Simulation summary

α-cristobalite SiO2(101) with a single-silanol density of 4.9 nm⁻², band of the bend of OH bonded to Hf and Si (the lower in wavenumber of 2 such; one mode per cell) at the reacting site before the step Hf-O-H* + GaMe3 → Hf-O-GaMe2* + CH4 (earlier: HfCl4 binds at O-H and loses Cl as HCl, then H2O replaces the grafted group's Cl with OH, releasing HCl (three times)), simulation cell of 1.6 nm² | PBEsol (remark: not checked against measurements; less sure, as it couples to atoms that were held; rough, from few k-points) | IR intensity per cell summed over both in-plane directions 110 km/mol